Simulation summary

[hybrid DFT (HSE06)] Li2Mo4O13 (#2): calculated E_g = 3.62 eV
[DFT (r2SCAN)] Y3Pd4Sn4 (#71): calculated E_g = 0.00 eV
[hybrid DFT (HSE06)] Na5PbO5 (#12): calculated E_g = 0.00 eV
[GW (G0W0@r²SCAN)] AgC2S2O6F6 (P-1): calculated E_g = 2.30 eV
[hybrid DFT (HSE06)] Sm3MgAlS7 (P63) (remark: 4f levels left out): calculated E_g = 3.46 eV
[hybrid DFT (HSE06)] CsB3H8 (#63): calculated E_g = 7.14 eV
[r²SCAN+rVV10] Li2AgVS4 (#111): calculated E_g = 1.52 eV
[hybrid DFT (HSE06)] Sr2CeCrO6 (#14): calculated E_g = 2.53 eV